Simulation summary

crystal & system & functional & remark & O 1s BE shift vs. mean O BE of the defect-free film [eV] \\
\hline
amorphous Ga-Zn-O with Ga:Zn = 1:1 & O atom (of a hydroxyl; neighbours Ga at 1.91 Å (which has 5 O), Zn at 1.97 Å (3 O); H at 0.970 Å; 0.97 Å from the defect) at interstitial H (charge -1; as a hydroxyl; nearest metals Ga at 2.4 Å, Zn at 2.4 Å, Zn at 2.7 Å, Zn at 3.1 Å and Zn at 3.2 Å) & HSE06 ΔSCF on r2SCAN geometries & a learned potential made the glass; metals trap two of the electrons, and in HSE06 such forms are almost never as stable as charge +1; includes a lasting rearrangement of the glass; without the cell's charged background, about 0.2 eV higher per unit of positive charge & 1.21 \\